Simulation summary

Q: What does r2SCAN give for a (110) slab of Fe3Co2 (space group P4/mmm) (7.9 Å film)?
A: The electronic DOS in a window of about ±0.2 eV centered on the Fermi energy is 0.514 states/eV per atom, the spin polarisation in the vicinity of the Fermi level is -50.88 % and the maximum atom-resolved spin moment is 3.144 μB.

Task: estimate the HISS+SOC result for the (010) surface of PdAu4Al (space group Amm2) (4.0 Å film) (remark: doubtful).
Answer: electronic DOS in a window of about ±0.2 eV centered on the Fermi energy 0.348 states/eV per atom

Q: What does HSE06 give for a (001) thin film of PtCu2 (about 11 Å thick, with Ni for the outermost Cu)?
A: The electronic DOS in a window of about ±0.2 eV centered on the Fermi energy is 0.271 states/eV per atom, the spin polarisation in the vicinity of the Fermi level is -19.08 % and the maximum atom-resolved spin moment is 1.047 μB.

Q: What does r2SCAN give for a (110) slab of Sc3AgIn2 (space group P4/mmm) (7.1 Å film) (remark: doubtful)?
A: The electronic DOS in a window of about ±0.2 eV centered on the Fermi energy is 0.831 states/eV per atom.

Task: estimate the PBEsol result for a (110) slab of Ag3Al7 (space group C2/m) (11.5 Å film).
Answer: electronic DOS in a window of about ±0.2 eV centered on the Fermi energy 0.383 states/eV per atom

Q: What does r2SCAN give for Fe3RhCo2 (space group P4/mmm)?
A: The electronic DOS in a window of about ±0.2 eV centered on the Fermi energy is 0.573 states/eV per atom, the spin polarisation in the vicinity of the Fermi level is -58.20 % and the maximum atom-resolved spin moment is 3.146 μB.

Q: What does r²SCAN+rVV10+SOC give for Hf2Al (space group I4/mcm)?
A: The electronic DOS in a window of about ±0.2 eV centered on the Fermi energy is 0.929 states/eV per atom.

Q: What does MVS give for a (001) slab of Hf2NbC3 (space group I4/mmm) (20.4 Å film)?
A: The electronic DOS in a window of about ±0.2 eV centered on the Fermi energy is 0.195 states/eV per atom.

Task: estimate the HSE06 result for a (010) slab of Ir6Zn5Ge (space group Cmmm) (6.4 Å film).
Answer: electronic DOS in a window of about ±0.2 eV centered on the Fermi energy 0.343 states/eV per atom

Q: What does r2SCAN give for a (100) film of YMnSiN (about 7 Å thick (on the ordered crystal's own axes), with Co for the outermost Mn)?
A: The electronic DOS in a window of about ±0.2 eV centered on the Fermi energy is 0.301 states/eV per atom, the spin polarisation in the vicinity of the Fermi level is -39.14 % and the maximum atom-resolved spin moment is 2.430 μB.

Q: What does mBEEF give for a (110) slab of AgCu (space group P4/mmm) (8.2 Å film) (remark: doubtful)?
A: The electronic DOS in a window of about ±0.2 eV centered on the Fermi energy is 0.321 states/eV per atom.

Task: estimate the r2SCAN result for a (110) slab of Sr3Au2Sn (space group P4/mmm) (5.4 Å film) (remark: doubtful).
Answer: electronic DOS in a window of about ±0.2 eV centered on the Fermi energy 0.614 states/eV per atom